Computed values

With r2SCANh, we obtain for Ca15Mg(SeO3)16 (P1) a theoretical band gap E_g of 5.53 eV.
Calculations on CsZnScSe3 (Cmcm, #63) with HSE06 yield a theoretical minimum direct band gap of 2.72 eV, a theoretical density of 4.65 g cm⁻³ and a ΔE vs. competing phases of -20 meV per atom.
With r2SCAN, we obtain for LaCo2Ga5 (P4/mmm, #123) a theoretical density of 7.31 g cm⁻³, an E_coh per atom of 3.77 eV per atom and a D(E_F) of 0.539 per eV per atom.
With r2SCAN+rVV10, we obtain for the Mg8Bi7(01-13) surface (P-3m1, #164) a surface energy per unit area of 0.43 J m-2.
With r2SCAN, we obtain for Fe5Al4 (I4/mmm, #139) a heat of formation of -0.17 eV per atom.
Calculations on Zn2FeRu(P2O7)2 (P-1) with r2SCAN+D4 yield a heat of formation of -2.03 eV per atom.
Calculations on BaCu6Al5 (I-42d, #122) with r2SCAN yield a modulus of elasticity in shear of 69 GPa and a modulus of elasticity in tension of 168 GPa.
With HSE06, we obtain for BiSbF7 (P1, #1) a volume per atom of 18.3 A^3/atom.